Calculated properties

Within DFT-r2SCAN, Zn substituting for Au (Zn_Au) (site 2 of 3) in Sn6CuAu5 (R-3) (20% Zn) is found to have a DOS within ~0.4 eV of E_F of 0.353 states/eV per atom.
Experimentally, TaN (phase not stated) has a work function of 4.3 eV (film, approximate, gate metal). Within DFT (LDA), the (10-10) facet of TaN (P-62m) (15.1 Å film) is found to have a work function φ of 4.26 eV.